DFT results

compound; system; theory; remark; oxygen-17 quadrupolar coupling C_Q [MHz]
a-InGaZnO4 (cooling rate 3 K/ps); "O atom (bonded to 1 In and 2 Zn; to 2 In and 2 Zn without the defect; 3.02 Å from the defect) at interstitial H (charge -1; as H on metal; nearest metals Ga at 1.6 Å, Zn at 2.0 Å, Ga at 2.7 Å, Ga at 2.8 Å and Zn at 3.0 Å)"; LAK on r²SCAN geometries; "such values missed their lab check; a learned potential made the glass; usually not the lowest form at this charge"; 3.98